DFT results

* Na4OI2 [I4/mmm], (100) surface, 11.6 Å film: r²SCAN ionisation energy 4.5 eV
* In3Al2P4As [Imm2], (100) surface, 8.1 Å film: HSE ionisation energy 5.8 eV
* distorted perovskite strontium hafnium sulfide, (100) facet, 7.0 Å thick: GGA-PBEsol ionisation energy 6.0 eV
* Bi2O3 [Pbcn], (010) surface, 7.8 Å film: r2SCAN+D4 ionisation energy 5.1 eV